Computed values

Compound  Space group  Functional  Result
hexagonal Ta₃C₂As  P6₃/mmc  DFT (r2SCAN)  permittivity at 633 nm (ε1) -7.2; permittivity at 633 nm (ε2) 31
NASICON-type NaTi₂(AsO₄)₃  -  DFT (r2SCAN)  calculated band gap 3.00 eV